crystal & symmetry & method & vibrational free energy F_vib at T = 50 K [meV atom⁻¹] & vibrational free energy F_vib at T = 100 K [meV atom⁻¹] & vibrational free energy F_vib at T = 200 K [meV atom⁻¹] & vibrational free energy F_vib at T = 298 K [meV atom⁻¹] & vibrational free energy F_vib at T = 600 K [meV atom⁻¹] & vibrational free energy F_vib at T = 1000 K [meV atom⁻¹] \\
\hline
monoclinic gadolinium orthoborate & C2/c, No. 15 & r2SCAN & 92 & 91 & 84 & 71 & 2 & -143 \\
monoclinic WTaCa2O6 & P2_1/c, No. 14 & r²SCAN+U & 62 & 60 & 51 & 33 & -57 & -233 \\
hexagonal CoWP2 & P6_3/mmc, No. 194 & r2SCAN & 49 & 47 & 36 & 16 & -85 & -277 \\
CuSeO3·2H2O & P212121 & r2SCAN & 157 & 155 & 147 & 134 & 66 & -70 \\
Cu(BF4)F & C2/c & r2SCAN & 75 & 72 & 60 & 40 & -54 & -233 \\
triclinic NiAg2GeS4 & P1, No. 1 & r2SCAN & 34 & 29 & 8 & -23 & -160 & -400 \\
monoclinic CaSr2BaSe4 & P2/m, No. 10 & r²SCAN+rVV10 & 21 & 16 & -9 & -46 & -203 & -470 \\
Li2ZrN2 & P-3m1 & r2SCAN & 77 & 77 & 71 & 60 & -9 & -154 \\